Formula; Space group; Case; Functional; Remark; Result
gaseous SnH⁻; -; triplet, anion of: tin monohydride; PBE0-D3(BJ)//ωB97X-D3(BJ); the singlet is spin-contaminated, so the true gap is probably about twice this; singlet energy relative to the triplet (without ZPE) 0.22 eV
InGaZnO4 in the amorphous state; -; "O atom (bonded to 1 In, 1 Ga and 3 Zn; 2.61 Å from the defect) at an O vacancy holding two H (charge 0; as two H on metals; the missing O was bonded to 1 Ga and 3 Zn; nearest metals Zn at 1.7 Å, Zn at 1.9 Å, Zn at 2.5 Å, Ga at 3.1 Å and In at 3.4 Å)"; LAK on r²SCAN geometries; "such values missed their lab check; a learned potential made the glass; the sign means little, as η is near 1"; ¹⁷O quadrupolar coupling constant C_Q -2.22 MHz
isolated system of one neutral molybdenum atom and one neutral lead atom; -; lowest electronic state found, relative to the separate atoms; scalar-relativistic LDA; "not checked against measurements; lacks spin-orbit coupling, which matters here"; "pair potential V(r) at r = 1.1 Å 186.8 eV; pair potential V(r) at r = 1.2 Å 123.3 eV; pair potential V(r) at r = 1.3 Å 82.12 eV; pair potential V(r) at r = 1.4 Å 54.90 eV; pair potential V(r) at r = 1.5 Å 36.24 eV; pair potential V(r) at r = 1.6 Å 23.66 eV"
amorphous mixed oxide of indium, gallium and zinc in the atomic proportions 1:3:6; -; "Zn atom (bonded to 5 O; 3.40 Å from the defect) at interstitial H (charge -1; as H on metal; nearest metals Zn at 1.6 Å, Zn at 1.7 Å, Ga at 2.3 Å, Zn at 2.9 Å and Zn at 3.0 Å)"; HSE06 on r²SCAN geometries; "such values missed their lab check; a learned potential made the glass; usually not the lowest form at this charge"; electric quadrupole interaction constant C_Q(⁶⁷Zn) 8.1 MHz
Si(100)(2×1) with two Br atoms per dimer (one on each Si); -; etch step (*Si)2(*SiBr)SiBr + H2O(g) → (*Si)2SiBr(OH) + *SiHBr (H2O breaking the Si-Si dimer bond), 1.18 nm² cell; HSE06-D3(BJ)//r²SCAN+rVV10 with a ωB97M-V cluster correction; r2SCAN+rVV10 missed its lab check on barriers; "forward barrier from the adsorbed state 1.81 eV; ETS (relative to separated reactants) 1.66 eV; back-reaction barrier 1.60 eV"
quartz (silica); P3221; carbon-on-silicon substitution next to a hafnium-on-silicon substitution, charge 0, C1 symmetry, local vibrational mode: the 4th highest of 5, in a phonon gap; r²SCAN; "its lab check passed, but had no case like this; the structure may be metastable in r2SCAN"; "harmonic frequency 933 cm⁻¹; harmonic wavenumber ν̃ with the defect's carbon-12 atom replaced by carbon-13 919 cm⁻¹"
SiH3I* → SiH3* + I* on the Si-terminated TaSi2(10-12) surface; -; -; harmonic transition-state theory on RPBE//rev-vdW-DF2; "it probably has a faster way to split; the saddle is mainly another motion than the bond's breaking; the reactant is unbound in this method, so this means little"; "log10(kf/s⁻¹) at 200 °C 9.8; log10(kf/s⁻¹) at 300 °C 10.1; log10(kf/s⁻¹) at 400 °C 10.4"
free-standing 2H-MoS2 monolayer with Ba at the Mo site; -; -; r²SCAN+rVV10; a further charge may be stable; thermodynamically stable charge state with the Fermi level at mid-gap 0.00 e
Cl2 adsorbed on bare Ir(111); -; coverage 0.98 per nm², reacted: split into 2 × Cl (on Ir), 1 Cl-Cl bond opened; vdW-DF2; -; shortest adsorbate–surface Cl–Ir distance 2.59 Å
reaction Ti(N(CH3)2)2NCl* → Ti(N(CH3)2)2N* + Cl* on N/Ti-terminated TiN(100); -; -; harmonic transition-state theory on RPBE//rev-vdW-DF2; -; "log10(kf/s⁻¹) at 200 °C 6.0; log10(kf/s⁻¹) at 300 °C 7.3; log10(kf/s⁻¹) at 400 °C 8.2; lg(k_rev/s⁻¹) at 300 °C, site-normalised, unit coverages 7.2"
bare tungsten(110); -; "reaction WCl5 → WCl4* + Cl* at a full inhibitor layer of bis(dimethylamino)dimethylsilane (bound by SiMe2(NMe2)2 → SiC4H12N* + C2H6N*; 1.3 per nm²), 1.48 nm² cell"; rev-vdW-DF2//r²SCAN+rVV10; "not checked against measurements; the top may be a constrained point on the way into the layer"; apparent activation energy relative to the separated reactants -0.85 eV
4H-SiC; P63mc; Ge on C's site, 4H polytype, hexagonal (h) C site, charge +1, 1 unpaired electron, no free-carrier scattering, averaged over directions; r²SCAN + T-matrix and Boltzmann transport; "this method missed its lab check on dopants that give free carriers; the defect's scattering is probably a little low; leaves out scattering by the defect's spin or reorientation; rough, as its electronic state depends on the k-points"; "threshold defect concentration (10% decrease in lattice thermal conductivity κ_lat, 300 K) 1.6e+18 cm^-3; threshold defect concentration (50% decrease in lattice thermal conductivity κ_lat, 300 K) 3.6e+19 cm^-3"
aqueous oxidation of the Si-H bond of Si(NH2)3-H (a cluster model of hydrogen-rich nitride or polysilazane) by H2O2; -; 3 further explicit waters, etchant at 1 mol/L, multistep oxidation; DLPNO-CCSD(T)/CBS//B3LYP-D4 plus ωB97M-V/SMD solvation; "this method missed its lab check; in ωB97M-V/SMD it lies below a neighboring minimum, so is no barrier from that side"; ΔG‡ of TS4 measured from the separated reactants at 25 °C (step with 2 H transfers) 56.3 kJ mol⁻¹
polar orthorhombic (Pca21) HfO2 with Al on 12.5% of the cation sites, Ce on 6.25% of the cation sites and compensating vacancies on 3.12% of the O sites; -; stress-free, one quasi-random Hf26Al4Ce2O62 cell, uniform polarization reversal with the polar and spacer layers swapping roles; r²SCAN+rVV10; -; "mean anion–cation relative displacement 0.417 Å; mean effective charge of an anion over its switching displacement -1.94 e"
gas-phase dissociative ionization e⁻ + SiH2(NMe3) → SiH2 + NMe3⁺ + 2 e⁻; -; -; PBE0-D3(BJ)//ωB97X-D3(BJ); not checked against measurements; reaction threshold energy from thermochemistry at 0 K 9.02 eV
the intrinsic stacking fault on (111) in a random fcc Cu0.917Ga0.083 alloy; -; without segregation; r²SCAN; this method missed its lab check; areal fault energy 5.4 mJ/m²
native oxide of Co metal (wurtzite CoO(0001) model, 5.7 bridging OH groups per nm²); -; reaction O-H* + HfCl4 → O-HfCl3* + HCl, 1.40 nm² cell, gas at 10 Pa; transition-state theory on HSE06-D3(BJ)//r²SCAN+rVV10; "r2SCAN+rVV10 missed its lab check on sticking probabilities; other bonds change too; the products lie above the transition state; the saddle covers only an earlier part of the step; the saddle covers only part of the step; with estimated vibrations"; log10 of the probability of reaction per gas-surface collision at 250 °C 0.0
ordered Hf0.5Zr0.5O2; Pc; silicon-on-hafnium substitution, an ordered alloy, in its lowest form at each charge; HSE; not checked against measurements; "ΔV_rel (q = +1, EF = EV) 6.2 Å³; charge-state +1 relaxation volume, Fermi level pinned to the conduction band edge 7.9 Å³"
amorphous mixed oxide of indium, gallium and zinc in the atomic proportions 5:1:6; -; "Zn atom (bonded to 5 O; 3.90 Å from the defect) at an O vacancy holding two H (charge +2; as one H on metal and a hydroxyl; the missing O was bonded to 1 In and 3 Zn; nearest metals Zn at 1.8 Å, In at 2.0 Å, Zn at 2.4 Å, Zn at 2.4 Å and In at 3.6 Å)"; LAK on r²SCAN geometries; "such values missed their lab check; a learned potential made the glass; includes a lasting rearrangement of the glass"; electric quadrupole interaction constant C_Q(⁶⁷Zn) -7.8 MHz
gas-phase dissociative ionization e⁻ + GaH(NMe2)2 → GaH(NMe2)⁺ + NMe2 + 2 e⁻; -; -; r²SCAN-D4//ωB97X-D3(BJ); not checked against measurements; reaction threshold energy from thermochemistry at 0 K 9.60 eV
otherwise clean Ge(001)-(2×1) surface; -; "reaction GeH2* → Ge* + H2(g) (elimination from an adsorbed fragment; the group's H leaves with one of its own H atoms) bridging neighbouring atoms of two dimers in one row (Ge and Ge), 2.56 nm² cell"; HSE06-D3(BJ)//r²SCAN+rVV10; "not checked against measurements; includes a rearrangement after desorption; other bonds change too; the surface rearranged as it relaxed"; energy of desorption of the gaseous product -0.61 eV
reaction 3 Ir(C2H4)2Cp(g) + 5 SiH3N(CH3)2(g) → Ir3Si5(s) + 3 CpH(g) + 17/2 C2H4(g) + 5 HCN(g) + 27/2 H2(g); -; -; RPBE//rev-vdW-DF2; this method missed its lab check, putting depositions too far uphill; "reaction energy (electronic) 5.58 eV; reaction free energy at 200 °C with each gas at 1 bar -10.99 eV; reaction free energy at 300 °C with each gas at 1 bar -13.92 eV; reaction free energy at 400 °C with each gas at 1 bar -16.85 eV"
tetragonal (P42/nmc) HfO2 doped with 12.5 at.% Si (cation basis); -; stress-free, one quasi-random Hf28Si4O64 cell; r²SCAN; "not checked against measurements; the tetragonal cell is distorted, and is tetragonal only on average"; "shortest axis of the pseudocubic unit cell 5.009 Å; middle pseudocubic lattice parameter 5.043 Å; max(apc, bpc, cpc) 5.251 Å"
the reaction SiIOCH(CH2N(CH3)2)(CH3)* → SiOCH(CH2N(CH3)2)(CH3)* + I* on Si-terminated NiSi2(111); -; -; r²SCAN+rVV10//rev-vdW-DF2; not checked against measurements; reaction energy with each species adsorbed separately -0.20 eV